Calculated properties

r2SCAN+rVV10 run on C2H3CdCl2N3S (P21/c) finished: energy separation between the two highest valence bands = 0.00 eV
r2SCAN+rVV10 run on K2ZrAs2S6 (P-3) finished: energy separation between the two highest valence bands = 0.23 eV
r2SCAN+rVV10 run on K2AgAsBr6 (R-3) finished: energy separation between the two highest valence bands = 0.68 eV
DFT-r2SCAN run on CaCd3O4 (Cmmm) finished: energy separation between the two highest valence bands = 0.05 eV
r2SCAN+rVV10 run on CsNaPb2Cl6 (R3) finished: energy separation between the two highest valence bands = 1.35 eV
r2SCAN+rVV10 run on C15H11BF2N2 (C2/c) finished: energy separation between the two highest valence bands = 0.00 eV
DFT-r2SCAN run on NaBaYWO6 (F-43m) finished: energy separation between the two highest valence bands = 0.00 eV
DFT-r2SCAN run on trisodium phosphide (P63cm) finished: energy separation between the two highest valence bands = 0.00 eV
DFT-r2SCAN run on K2PdC2 (P-3m1) finished: energy separation between the two highest valence bands = 0.00 eV
DFT-r2SCAN run on ThTa4O12 (I4/mmm) finished: energy separation between the two highest valence bands = 0.24 eV
DFT-r2SCAN run on BaY2TiN4 (Cmcm) finished: energy separation between the two highest valence bands = 0.19 eV
DFT-r2SCAN run on PrCo(CN)6 (P63/mmc) finished: energy separation between the two highest valence bands = 0.00 eV
DFT-r2SCAN run on Ba5Si2N6 (P212121) finished: energy separation between the two highest valence bands = 0.00 eV
DFT-r2SCAN run on LiMg2ScS4 (P2/m) finished: energy separation between the two highest valence bands = 0.00 eV
r2SCAN+rVV10 run on C17H11NO (P-1) finished: energy separation between the two highest valence bands = 0.00 eV
DFT-r2SCAN run on Cs2Pb3F8 (C2/m) finished: energy separation between the two highest valence bands = 0.10 eV